DFT results

When the boron–phosphorus complex (B_Si–P_Si) in β-Si3N4 in P63/m (charge +1, spin 1/2, about C1 symmetry, nucleus: N with 3 Si at 1.74 Å, 2.83 Å from the atom with the most spin) is calculated with DFT-HSE06, the ¹⁴N principal hyperfine coupling constant (smallest in magnitude) is 0.83 MHz, the ¹⁴N principal hyperfine coupling constant (middle by magnitude) is 0.84 MHz, the A(¹⁴N) principal value (largest in magnitude) is 15.8 MHz and the core-polarization contribution to the ¹⁴N isotropic hyperfine coupling constant is -4.82 MHz.